{"formula": "process GaF3(CO)(g) + e⁻ → GaF2(CO)(g) + F⁺(g) + 2e⁻", "xc": "B2GP-PLYP-D3(BJ)//ωB97X-D3(BJ)", "remark": "not checked against measurements", "thermochemical threshold E_th(0 K) [eV]": 22.82}
{"formula": "gas-phase reaction e + Rh(NO) → Rh⁺ + NO + 2e", "xc": "ωB97M-V//ωB97X-D3(BJ)", "remark": "not checked against measurements; unsure, as CCSD(T) disagrees; an atom's spin-orbit lowering may be too small", "thermochemical threshold E_th(0 K) [eV]": 9.36}
{"formula": "gas-phase dissociative ionization e⁻ + TiCl4(NCMe) → TiCl3(NCMe) + Cl⁺ + 2 e⁻", "case": "NCMe: acetonitrile", "xc": "ωB97M-V//ωB97X-D3(BJ)", "remark": "not checked against measurements", "thermochemical threshold E_th(0 K) [eV]": 15.88}
{"formula": "gas-phase dissociative ionization e⁻ + TaF5(NMe3) → TaF5⁺ + NMe3 + 2 e⁻", "xc": "r2SCAN-D4//ωB97X-D3(BJ)", "remark": "not checked against measurements", "thermochemical threshold E_th(0 K) [eV]": 14.70}
{"formula": "gas-phase ion-pair formation e⁻ + Ir(EtCp)2 → Ir(EtCp)⁺ + EtCp⁻ + e⁻", "xc": "PBE0-D3(BJ)//ωB97X-D3(BJ)", "remark": "not checked against measurements", "thermochemical threshold E_th(0 K) [eV]": 9.20}
{"formula": "dissociative attachment process e + TaOF2 → O⁻ + TaF2 in the gas phase", "xc": "r2SCAN-D4//ωB97X-D3(BJ)", "remark": "not checked against measurements; a ground state's spin is unsure", "thermochemical threshold E_th(0 K) [eV]": 6.64}
{"formula": "ion-pair production in the gas phase (e + HfCl3(NC4H8) → HfCl2(NC4H8)⁺ + Cl⁻ + e)", "case": "ligand: pyrrolidino", "xc": "r2SCAN-D4//ωB97X-D3(BJ)", "remark": "not checked against measurements", "thermochemical threshold E_th(0 K) [eV]": 8.44}
{"formula": "gas-phase dissociative ionization e⁻ + Zn(OH)(iPr-amd) → Zn(OH)⁺ + iPr-amd + 2 e⁻", "case": "iPr-amd: N,N'-diisopropylacetamidinato", "xc": "PBE0-D3(BJ)//ωB97X-D3(BJ)", "remark": "not checked against measurements", "thermochemical threshold E_th(0 K) [eV]": 12.33}
{"formula": "reaction IrS2(g) + e⁻ → IrS⁻(g) + S(g)", "xc": "ωB97M-V//ωB97X-D3(BJ)", "remark": "not checked against measurements; spin-contaminated", "thermochemical threshold E_th(0 K) [eV]": 1.94}
{"formula": "MoS⁺ formation from gas-phase MoSCl (e⁻ + MoSCl → MoS⁺ + Cl + 2e⁻)", "xc": "r2SCAN-D4//ωB97X-D3(BJ)", "remark": "not checked against measurements", "thermochemical threshold E_th(0 K) [eV]": 11.93}
{"formula": "production of O2CH⁻ plus Pt(O2CH) by dissociative attachment of a free electron to vapor-phase Pt(O2CH)2", "xc": "PBE0-D3(BJ)//ωB97X-D3(BJ)", "remark": "not checked against measurements", "thermochemical threshold E_th(0 K) [eV]": 1.24}
{"formula": "the gas-phase dissociative ionization e⁻ + Al(NH3) → Al + NH3⁺ + 2 e⁻", "xc": "B2GP-PLYP-D3(BJ)//ωB97X-D3(BJ)", "remark": "not checked against measurements; a structure keeps a stray imaginary mode", "thermochemical threshold E_th(0 K) [eV]": 10.52}
{"formula": "gas-phase dissociative electron attachment e⁻ + InH2Me → InHMe + H⁻", "xc": "r2SCAN-D4//ωB97X-D3(BJ)", "remark": "not checked against measurements", "thermochemical threshold E_th(0 K) [eV]": 2.23}
{"formula": "process FeF3(g) + e⁻ → FeF2(g) + F⁺(g) + 2e⁻", "xc": "r2SCAN-D4//ωB97X-D3(BJ)", "remark": "not checked against measurements", "thermochemical threshold E_th(0 K) [eV]": 21.46}
{"formula": "dissociative attachment process e + FeBr(CO)2 → Br⁻ + Fe(CO)2 in the gas phase", "xc": "B2GP-PLYP-D3(BJ)//ωB97X-D3(BJ)", "remark": "not checked against measurements; the double hybrid and the other functionals disagree; a ground state's spin is unsure; spin-contaminated", "thermochemical threshold E_th(0 K) [eV]": -0.28}
{"formula": "process CoF2(OH)(g) + e⁻ → CoF(OH)(g) + F⁺(g) + 2e⁻", "xc": "ωB97M-V//ωB97X-D3(BJ)", "remark": "not checked against measurements", "thermochemical threshold E_th(0 K) [eV]": 20.47}
{"formula": "SnBr⁺ formation from gas-phase SnOBr (e⁻ + SnOBr → SnBr⁺ + O + 2e⁻)", "xc": "r2SCAN-D4//ωB97X-D3(BJ)", "remark": "not checked against measurements", "thermochemical threshold E_th(0 K) [eV]": 10.72}
{"formula": "the gas-phase ion-pair formation e⁻ + Ru(CO)3(NMe3) → Ru(CO)3⁻ + NMe3⁺ + e⁻", "xc": "r2SCAN-D4//ωB97X-D3(BJ)", "remark": "not checked against measurements", "thermochemical threshold E_th(0 K) [eV]": 7.12}
{"formula": "gas-phase ion-pair formation e⁻ + As(OMe)2 → As(OMe)⁻ + OCH3⁺ (rearranged) + e⁻", "xc": "PBE0-D3(BJ)//ωB97X-D3(BJ)", "remark": "not checked against measurements", "thermochemical threshold E_th(0 K) [eV]": 9.40}
{"formula": "gas-phase dissociative electron attachment e⁻ + InMe2(CH2Ph) → InMe(CH2Ph)⁻ + CH3", "xc": "ωB97M-V//ωB97X-D3(BJ)", "remark": "not checked against measurements", "thermochemical threshold E_th(0 K) [eV]": 1.08}
{"formula": "gas-phase reaction e + Mn(O2CH) → Mn⁺ + O2CH + 2e", "xc": "B2GP-PLYP-D3(BJ)//ωB97X-D3(BJ)", "remark": "not checked against measurements", "thermochemical threshold E_th(0 K) [eV]": 11.23}
{"formula": "gas-phase dissociative electron attachment e⁻ + Sc(SiMe3)Cl2 → ScCl2⁻ + SiMe3", "xc": "PBE0-D3(BJ)//ωB97X-D3(BJ)", "remark": "not checked against measurements", "thermochemical threshold E_th(0 K) [eV]": 0.81}
{"formula": "gas-phase dissociative electron attachment e⁻ + SnH2(NMe2) → SnH2 + NMe2⁻", "xc": "r2SCAN-D4//ωB97X-D3(BJ)", "remark": "not checked against measurements", "thermochemical threshold E_th(0 K) [eV]": 1.22}
{"formula": "dissociative attachment process e + SnCl2 → Cl⁻ + SnCl in the gas phase", "xc": "ωB97M-V//ωB97X-D3(BJ)", "remark": "not checked against measurements", "thermochemical threshold E_th(0 K) [eV]": 0.33}